Calculated properties

barite (barium sulphate)
functional: PBEsol
formation energy: -2.36 eV per atom
measured: formation enthalpy -1465 kJ/mol, or -2.531 eV/atom (barite, 298 K)

Cs2GeI4 (I4/mmm)
functional: HSE06
formation energy: -1.20 eV per atom

LiHg2InS4 (Pmn21)
functional: HSE06
formation energy: -0.66 eV per atom

ZrNiSi (P4/nmm)
functional: r²SCAN+rVV10
formation energy: -0.92 eV per atom

Ni₃PtO₈ (P3̄m1)
functional: vdW-DF-C09
formation energy: -0.95 eV per atom

CoPt₅ (Cmmm)
functional: HSE06
remark: doubtful: it includes the strain energy of another functional's geometry
formation energy: -0.30 eV per atom

Pt6Al8Si (R-3)
functional: r²SCAN+SOC
formation energy: -0.99 eV per atom

SnTaO₃ (C2)
functional: HSE06
remark: doubtful: it includes the strain energy of another functional's geometry
formation energy: -2.23 eV per atom

RhSbO₄ (P2₁/c)
functional: HSE06
formation energy: -1.23 eV per atom

TiCo₈ (I4/mmm)
functional: r²SCAN
remark: doubtful
formation energy: -0.08 eV per atom

RbPt₂S₃ (R3̄m)
functional: PET-OMat-S+D3(BJ) (machine-learned potential)
formation energy: -0.73 eV per atom

Cd5ZnS4TeSe (Pm)
functional: PBEsol
formation energy: -0.57 eV per atom

CsLiPbSe₂ (C2/m)
functional: r²SCAN+rVV10
formation energy: -1.09 eV per atom

cubic zirconium pyrovanadate (Pa3̄)
functional: LDA
remark: doubtful: it includes the strain energy of another functional's geometry
formation energy: -2.95 eV per atom

ordered PtS₀.₇₅Se₁.₂₅ (Cm)
functional: SevenNet-0 (machine-learned potential)
remark: doubtful: it includes the strain energy of another functional's geometry
formation energy: -0.34 eV per atom

KTlHgSnTe₄ (I222)
functional: HSE06
formation energy: -0.49 eV per atom

Mg2HgZn2Te5 (Imm2)
functional: PBEsol
formation energy: -0.51 eV per atom

AgPd7Al (Imm2)
functional: PBEsol
formation energy: -0.30 eV per atom

Cu₂SiSe₂S (Cmc2₁)
functional: HSE06
formation energy: -0.46 eV per atom

ordered BeCd₀.₂₅Zn₀.₇₅Te₂ (P3m1)
functional: r²SCAN+D3(BJ)-ATM
formation energy: -0.44 eV per atom

V₂IrC (P6₃/mmc)
functional: r²SCAN+SOC
remark: doubtful: it includes the strain energy of another functional's geometry
formation energy: -0.65 eV per atom

NiMoB (P4/nbm)
functional: PBEsol
formation energy: -0.26 eV per atom

Ga4As2PBi (P-42m)
functional: PBEsol+D3
formation energy: -0.18 eV per atom

ScCl₂Br (C2/m)
functional: optB88-vdW
formation energy: -2.54 eV per atom

Sc₅CoGa₄ (P4/mmm)
functional: r²SCAN
formation energy: -0.62 eV per atom

In₃ScO₆ (R3̄)
functional: r²SCAN
formation energy: -2.33 eV per atom

Cr₃W₃Pt₂ (R32)
functional: r²SCAN
remark: doubtful: it includes the strain energy of another functional's geometry
formation energy: 0.05 eV per atom

ordered Sr₂.₅Ca₁.₅NiS₆ (R32)
functional: optPBE-vdW
remark: doubtful: it includes the strain energy of another functional's geometry
formation energy: -1.68 eV per atom

MgSc₄C₂S (P6̄m2)
functional: PBEsol
formation energy: -0.90 eV per atom

MgPtIn (I4mm)
functional: PET-OMat-S (machine-learned potential)
formation energy: -0.53 eV per atom

Ta₂NbAg₆ (R3̄m)
functional: PET-OMat-S (machine-learned potential)
formation energy: 0.32 eV per atom

ZrSnTe₄ (Imma)
functional: MACE-MPA-0 (machine-learned potential)
formation energy: -0.51 eV per atom